- Pr-substituted m-phase HfO₂ (P21/c) with a Pr cation fraction of 12.5% and a compensating O-vacancy fraction of 3.12%, stress-free, one quasi-random Hf28Pr4O62 cell: r2SCAN+rVV10 (remark: not checked against measurements; the polar phase is strongly distorted) energy relative to the polar orthorhombic Pca2_1 phase -8.8 meV per formula unit
- regular Al-O bond near the interface of Al₂O₃ on In-terminated InAs(001), 2.4 Å into the amorphous Al2O3 from interface 1, the upper cation-terminated (001) face of InAs against Al2O3, total charge 0, reaction: among the atoms of Al-O + H2, a step that breaks O-Al, O-Al, Al-O, Al-O, Al-O, Al-O and H-H and forms In-H, Al-O, Al-O, O-Al and O-H: HISS + transition-state theory with a kT/h prefactor (remark: one path at one site in one model; a more direct path may be much lower; an end point may not be fully relaxed; HSE06 and r2SCAN have different tops; not checked against measurements) log10(k_f/s⁻¹) with zero-point energy correction at 125 °C 5.2, log10(k_f/s⁻¹) with zero-point energy correction at 400 °C 8.6, log10 of the backward rate constant in s⁻¹, including ZPE correction, at 125 °C 8.1, log10 of the backward rate constant in s⁻¹, including ZPE correction, at 400 °C 10.3
- aqueous cleavage of the Sc-O bond of Sc(OH)₂(H₂O)-OSi(OH)₃ (a cluster model of a silicate of Sc) by water, 3 further explicit waters, in pure water, hydrolysis: ωB97M-V/C-PCM//B3LYP-D4 (remark: this method missed its lab check; the change with temperature is unreliable; the metal has fewer neighbors than in many solids, so may react far more easily than its film; the metal may hold too few waters; ωB97M-V's barriers on metals are below measured ones; forms with a further bridge, which can be much lower, were left out) common logarithm of the transition-state theory (TST) rate per bond per second in pure water at 80 °C 4.4, common logarithm of the transition-state theory (TST) rate per bond per second in pure water at 160 °C 5.6
- individual Al atom on the (211) surface of W: transition-state theory on r2SCAN+rVV10 with PBEsol's prefactor (remark: this method missed its lab check on barriers; the program warned about an electronic state; the slab's magnetism may be an artefact) site-to-site jump frequency per path along the second-easiest direction at 25 °C 2.4e-18 s⁻¹, site-to-site jump frequency per path along the second-easiest direction at 100 °C 3.2e-12 s⁻¹, site-to-site jump frequency per path along the second-easiest direction at 250 °C 3.1e-05 s⁻¹, site-to-site jump frequency per path along the second-easiest direction at 400 °C 0.23 s⁻¹
- rearranged amorphous Si₃N₄ with F and NH, one impact of a neutral 5 eV O atom, incident along the normal, on a line that passes 1.77 Å from H 0.7 Å above the top and 1.30 Å from N at the top, slab at 0 K, depths below the host's highest atom, negative above it: r2SCAN molecular dynamics (remark: the total energy wasn't well conserved; one trajectory, not a mean; a learned potential made the glass) ΔE_pot at 44.6 fs 0.67 eV, ΔE_pot at 60.2 fs 1.12 eV, ΔE_pot at 86.2 fs 1.84 eV, ΔE_pot at 125.1 fs 1.61 eV, ΔE_pot at 190.5 fs 1.41 eV, ΔE_pot at 231.2 fs 1.21 eV
- amorphous InGaZnO_x (In/Ga/Zn molar ratio 2/3/1), O atom (bonded to 2 Ga; 2.79 Å from the defect) at an O vacancy holding one H (charge -1; as H on metal; the missing O was bonded to 2 In, 1 Ga and 1 Zn; nearest metals In at 2.1 Å, Zn at 2.1 Å, Ga at 2.3 Å, In at 2.9 Å and Ga at 3.4 Å): HSE06 on r2SCAN geometries (remark: such values missed their lab check; a learned potential made the glass; it may ionize in a larger cell; metals trap two of the electrons, and in HSE06 such forms are almost never as stable as charge +1) ¹⁷O C_Q -5.00 MHz
- bare (110) face of GaAs, F atom (bonded to Mo; one of 6 alike) of intact adsorbed MoF6, coverage 0.74 per nm²: r2SCAN ΔSCF on r2SCAN+rVV10 geometries (remark: its lab check passed, but had no case like this; less sure, as electrons probably drifted into a level that the hole pulls down) F 1s binding energy (referenced to the vacuum level of the adsorbate-free surface, calibrated to one measured line) 689.66 eV
- sapphire (Al₂O₃), Ruᵢ, charge +3, spin 1/2, about C1 symmetry, nucleus: Al with 6 O at 1.85 to 1.99 Å, 3.37 Å from the atom with the most spin, the lower in isotropic coupling's size of 2 such: r2SCAN on HSE06 geometries ²⁷Al quadrupolar coupling constant 1.42 MHz, N↑ − N↓ in the atom's Voronoi cell 0.003 electrons
- tetragonal perovskite BaTiO₃, Er_{Ba}: r2SCAN with HSE06 band edges + a hydrogenic model with r2SCAN's band mass (remark: the perfect host is probably unstable at 0 K; the host's gap is unsure; this method missed its lab check; 4f levels left out) (+/0) level relative to the valence band maximum 3.31 eV, (+/0) level's depth below the conduction band minimum 0.00 eV
- amorphous Ga-Zn oxide (Ga:Zn = 1:1), Ga atom (bonded to 4 O; 3.99 Å from the defect) at an O vacancy holding one H (charge +1; as H on metal; the missing O was bonded to 3 Ga; nearest metals Ga at 1.9 Å, Ga at 2.4 Å, Ga at 2.8 Å, Zn at 2.9 Å and Zn at 3.4 Å): r²SCAN (remark: such values missed their lab check; a learned potential made the glass) ⁷¹Ga C_Q 15.0 MHz, asymmetry parameter η of the electric field gradient tensor 0.82
- substitutional Ti on the Ru site in amorphous Ru₇₂B₂₈, mean over sites: r²SCAN (remark: not checked against measurements; a learned potential made the glass; some hops differ from the host atom's; only 1 site gave a value; sites were chosen for an easy hop of the host's atom) binding energy to a neighboring Ru vacancy (positive = attractive) 0.04 eV
- TiSi (#62), random distribution of interstitial carbon, 6.2 per 100 lattice sites: PBEsol (remark: the interstitials may not be on their most stable site) typical nearest-neighbor distance d(C–C) 3.73 Å, typical interatomic distance from carbon to the closest silicon atom 1.98 Å, typical interatomic distance from carbon to the closest titanium atom 2.01 Å, typical nearest-neighbor distance d(Si–Si) 2.37 Å, typical interatomic distance from silicon to the closest titanium atom 2.53 Å, typical nearest-neighbor distance d(Ti–Ti) 3.12 Å
- amorphous ternary oxide containing gallium and zinc in a mole ratio of 1 to 5, Zn atom (bonded to 4 O; 3.97 Å from the defect) (the lower in coupling of 2 such) at an O vacancy (charge 0; the missing O was bonded to 1 Ga and 3 Zn; nearest metals Zn at 1.4 Å, Zn at 1.8 Å, Zn at 1.9 Å, Ga at 3.0 Å and Zn at 3.4 Å): LAK on r2SCAN geometries (remark: such values missed their lab check; a learned potential made the glass; includes a lasting rearrangement of the glass) C_Q (e²qQ/h) of ⁶⁷Zn -19.9 MHz
- rhombohedral perovskite LaAlO₃, Mg_{Al}, net spin 3 μB at charge +2 and 2 μB at charge +1: DD-r2SCAN (remark: such values missed their lab check) E_em for electron capture at q = +2 (vertical, if radiative) 4.30 eV, E_opt (vertical), hole photoionization to the valence band from charge +2 1.94 eV
- amorphous InGaZnO4 with 6.9 OH per nm², band of the Ga-O stretch of OH bonded to two Ga (mixed with the In-O stretch of OH bonded to Ga and In; the lower in wavenumber of 2 such; one mode per cell) at the reacting site after the step O-GaMe2* + H2O → O-GaMe(OH)* + CH4 (earlier: GaMe3 binds at O-H and loses Me as CH4), 1.2 nm² cell: PBEsol (remark: not checked against measurements; one small patch, and a learned potential made the glass; the product may have lower forms; less sure, as it couples to atoms that were held) IR intensity per cell with the field normal to the surface 0.1 km/mol
- interstitial H in amorphous Al-Sn-Zn-O with an Al:Sn:Zn atomic ratio of 1:2:4, charge +1, as a hydroxyl whose O is bonded to Zn at 1.98 Å, Sn at 2.09 Å, Zn at 2.34 Å, with the next O 1.57 Å from H: r²SCAN (remark: a learned potential made the glass; this method's wavenumbers just missed their lab check) ν_O-H (harmonic) 2870 cm⁻¹, interatomic distance of the O–H bond 1.008 Å, Bader charge on H 0.64 e
- A-type La₂O₃, Al_{La}–Al_{La} pair, charge +1, spin 1/2, about C1 symmetry, nucleus: O with 1 Al at 1.77 Å and 3 La at 2.53 to 2.66 Å, 3.04 Å from the atom with the most spin, mean of 2 alike: r2SCAN on HSE06 geometries (remark: in a test radical the isotropic part was over 25% off the all-electron value) isotropic ¹⁷O hyperfine constant A_iso -5.42 MHz, anisotropic ¹⁷O hyperfine coupling constant b (A∥ = a + 2b) -6.96 MHz
- otherwise H-terminated GaN(0001), reaction N2H4(g) + C2H5* → N2H3* + C2H6(g) (exchange with a surface group; the molecule's H atom bonds to the surface group's C atom, and the rest of the molecule stays on the surface) at a surface Ga atom, H on three top atoms in four, a neighbouring Ga bears H, 1.05 nm² cell: RPBE//r2SCAN+rVV10 (remark: not checked against measurements; the barrier may be largely the molecule's release from another site) activation energy from the adsorbed state 1.36 eV, relative energy of the transition state (zero = separated reactants) 0.37 eV, reverse reaction barrier relative to the adsorbed product state 0.54 eV
- symmetric Σ9 (221)[1-10] tilt boundary with Mn-for-Al substitution in NiAl (CsCl prototype), 1.35 solute atoms per nm²: RPBE (remark: not checked against measurements; a lower structure may exist) E_seg (best site, relative to the matching site in bulk NiAl, negative if bound) -0.13 eV
- HfZrO₄ (#7), Sr_{Hf}–Y_{Hf} pair, polar orthorhombic phase, Hf and Zr in alternate (001) planes, charge 0, spin 1/2, about C1 symmetry, nucleus: Sr with 8 O at 2.34 to 2.86 Å, part of the defect, 2.45 Å from the atom with the most spin: HSE06 (remark: a lower, rearranged state exists; the isotropic part lacks core polarization) isotropic hyperfine interaction constant A_iso for ⁸⁷Sr 0.61 MHz, dipolar hyperfine coupling constant T of ⁸⁷Sr (A∥ = a_iso + 2T) -0.65 MHz
- bare Mo(110) surface, band of the antisymmetric deformation of CH3 bonded to C (2 modes per cell) at the reacting site after the step Pt(MeCp)Me3 → Pt(MeCp)Me2* + Me*, 1.1 nm² cell: rev-vdW-DF2 (remark: not checked against measurements; other bonds also changed, which the equation doesn't show; the product may have lower forms) IR intensity per cell with the field normal to the surface 1.6 km/mol
- HfN (#225), Sbᵢ: optB86b-vdW on r2SCAN geometries (remark: not checked against measurements; it pushes an atom of N off its site) Sb defect formation energy (reference: elemental bulk Sb) 12.61 eV
- Al2Sc (Fd-3m), free-standing 0.62 nm thick (110) film, 5 atomic layers, both faces Al-terminated: r²SCAN (remark: not checked against measurements; magnetic here, unlike the bulk, perhaps spuriously) formation energy per atom relative to the bulk compound at 0 K (chemical potential of excess atoms taken from aluminum metal) 0.507 eV atom⁻¹, surface energy per nominal area at 0 K (excess atoms referenced to Al metal) 1.41 J/m²
- (101)-oriented α-cristobalite SiO₂ with 4.9 single surface silanol groups per square nanometer, etch step (*O)3Si(CH3) + Cl(g) → (*O)3Si(CH2•) + HCl(g) (Cl• taking H), 1.63 nm² cell: r2SCAN+rVV10 (remark: not checked against measurements; the product is barely a minimum) desorption energy E_des of the volatile product 0.34 eV